DFT results

compound & symmetry & system & functional & remark & result \\
\hline
4H-silicon carbide & P63mc & substitutional aluminum on the silicon site paired with a vacant carbon site, at the hexagonal Si site and the quasi-cubic C site, total magnetic moment 0 μB (charge -1) and 1 μB (charge -2), metastable state of charge -1 & HSE06 + one-dimensional multiphonon theory & the spin is unsure; a lower electronic state was found; depends on where the coupling is taken; such values missed their lab check badly, and real capture can be far faster & electron trapping cross-section at 300 K, direct multiphonon mechanism, trap charge -1 before capture 2.2e-21 cm²; electron trapping cross-section at 150 K, direct multiphonon mechanism, trap charge -1 before capture 1.3e-22 cm²; electron trapping cross-section at 450 K, direct multiphonon mechanism, trap charge -1 before capture 7.5e-21 cm²; nonradiative electron capture coefficient at 300 K, direct multiphonon emission, for a center initially in charge state -1 4.3e-14 cm³/s; apparent activation energy for thermally activated electron capture, from σn(T) near 300 K, capture at charge -1 0.09 eV \\
amorphous In-Ga-Zn-O (In:Ga:Zn = 1:3:6) & - & Zn atom (neighbours O at 1.90, 1.91, 2.05 and 2.09 Å; nearest metal Zn at 2.88 Å; 2.42 Å from the defect) at interstitial H (charge +1; as a hydroxyl; nearest metals Zn at 2.3 Å, Zn at 2.4 Å, Zn at 2.8 Å, Zn at 2.9 Å and In at 2.9 Å) & LAK on r2SCAN geometries & such values missed their lab check; a learned potential made the glass & nuclear quadrupole coupling constant C_Q of ⁶⁷Zn -20.4 MHz; electric field gradient asymmetry parameter 0.67 \\
Cl-terminated Si0.5Ge0.5(100)-(2×1) (one Cl per dimer atom) & - & I atom (in H2ISi; bonded to Si) of reacted SiH2I2 (split into ClH2ISi (with Cl from the slab, with no bond to the surface) and I (on Ge)), adsorbed at a surface density of 0.82 × 10¹⁴ per cm² & HSE06 ΔSCF on r2SCAN+rVV10 geometries & not checked against measurements; one random arrangement of the alloy; other products may be lower & chemical shift ΔEb of the iodine 3d5/2 binding energy relative to iodine bonded to silicon in SiH2I2 vapour -0.92 eV \\
wurtzite Al0.67Sc0.33N(0001) capacitor with short-circuited Pt(111) electrodes & - & thickness 8 cation planes, zigzag-ordered alloy, fcc Pt electrode strained to the film, abrupt single-domain model, top-interface electrode layer adjacent to the film made entirely of W, polarization oriented toward the top interface & RPBE on r2SCAN+rVV10 geometries & the same calculation in HSE06 missed its lab check; an electrode reconstructed & n-type SBH (polarization away from the interface) 1.60 eV; electron injection barrier at the electrode to which the polarization points 1.37 eV; φBp at the interface where P points from the electrode into the film 1.30 eV; EF − EV at the interface that the polarisation points towards 1.54 eV \\